r²SCAN gives IrPtSi4 (space group I41/amd) an electrons per atom (filled shells, Ir 5d) of 8.1, a band centre from the Fermi level (filled shells, Ir 5d) of -4.21 eV, an electrons per atom (filled shells, Pt 5d) of 8.9, a band centre from the Fermi level (filled shells, Pt 5d) of -5.25 eV, an electrons per atom (filled shells, Si 3p) of 2.7 and a band centre from the Fermi level (filled shells, Si 3p) of -4.81 eV. r²SCAN predicts that RbInZrF6 (space group P-31c) has an electrons per atom (filled shells, Zr 4d) of 1.5, a band centre from the valence band top (filled shells, Zr 4d) of -5.03 eV, an electrons per atom (filled shells, F 2p) of 5.6 and a band centre from the valence band top (filled shells, F 2p) of -4.02 eV. r²SCAN predicts that Y2Rh5SiB2 (space group P4/mbm) has an electrons per atom (filled shells, B 2p) of 2.4 and a band centre from the Fermi level (filled shells, B 2p) of -4.25 eV. r²SCAN gives Ca3WN4 (space group Pnma) an electrons per atom (filled shells, W 5d) of 3.6, a band centre from the valence band top (filled shells, W 5d) of -3.17 eV, an electrons per atom (filled shells, N 2p) of 4.5 and a band centre from the valence band top (filled shells, N 2p) of -1.78 eV. r²SCAN predicts that CaYPdGa (space group Amm2) has an electrons per atom (filled shells, Ga 4p) of 2.7 and a band centre from the Fermi level (filled shells, Ga 4p) of -1.81 eV. r²SCAN gives CoRu (space group Pmma) an electrons per atom (filled shells, Co 3d) of 7.7, a band centre from the Fermi level (filled shells, Co 3d) of -2.63 eV, an electrons per atom (filled shells, Ru 4d) of 7.3 and a band centre from the Fermi level (filled shells, Ru 4d) of -3.28 eV. r²SCAN predicts that MgNiCu2 (space group P4/mmm) has an electrons per atom (filled shells, Ni 3d) of 9.1, a band centre from the Fermi level (filled shells, Ni 3d) of -1.53 eV, an electrons per atom (filled shells, Cu 3d) of 9.8 and a band centre from the Fermi level (filled shells, Cu 3d) of -3.22 eV. r²SCAN+U gives Cu2SnV3(PO4)6 (space group P1) an electrons per atom (filled shells, V 3d) of 2.9, a band centre from the valence band top (filled shells, V 3d) of -3.81 eV, an electrons per atom (filled shells, P 3p) of 1.0, a band centre from the valence band top (filled shells, P 3p) of -6.99 eV, an electrons per atom (filled shells, O 2p) of 5.0 and a band centre from the valence band top (filled shells, O 2p) of -4.79 eV.